Calculated properties

Calculations on MnCuTeO4F2 in Pna21, no. 33 with r²SCAN+U yield an energy of the lowest non-altermagnetic order relative to the lowest altermagnetic order of -8.1 meV per magnetic atom.

Calculations on Cs4AgCuHF9 in Pmmm, no. 47 with r²SCAN+U+rVV10 yield an energy of the lowest non-altermagnetic order relative to the lowest altermagnetic order of -2.5 meV per magnetic atom.